Q: What does r2SCAN meta-GGA give for monoclinic Cu2NiGeSe4 [C2]?
A: The number of electrons in occupied 4p states per Ge atom is 2.2, the number of electrons in occupied 4p states per Se atom is 4.7 and the centre of gravity of the occupied Se 4p states with respect to the Fermi energy is -3.94 eV.